O vacancy with added H near the interface of Al$_{2}$O$_{3}$ on GaAs(001) terminated by Ga, 0.1 Å into the amorphous Al2O3 from interface 1, the upper cation-terminated (001) face of GaAs against Al2O3 by TASK (remark: one site in one model; the same calculation in HSE06 missed its lab check) -> Fermi level position above the GaAs VBM where the stable charge state changes between +1 and -1 1.04 eV